Calculated properties

Mg2AuAl [Fmmm] by LAK (remark: doubtful: it includes the strain energy of another functional's geometry) => E_mix (ref. Mg3Al and Au3Al, both I4/mmm) -254.5 meV/atom
MgAu2Al [I4/mmm] by EAM (force field) (remark: doubtful: it relaxed to a cell whose proportions differ from the given one's by over 8%) => E_mix (ref. Mg3Al and Au3Al, both I4/mmm) 145.6 meV/atom